## reaction H2O* + F* → HF* + OH* on the Ru(0001) surface
harmonic transition-state theory on RPBE//rev-vdW-DF2 results
remark: a lower minimum lies just before the saddle
log10 of the forward rate coefficient in s⁻¹ per surface site at 200 °C, for unit coverages of the reactants: 9.7
log10 of the forward rate coefficient in s⁻¹ per surface site at 300 °C, for unit coverages of the reactants: 10.2
log10 of the forward rate coefficient in s⁻¹ per surface site at 400 °C, for unit coverages of the reactants: 10.6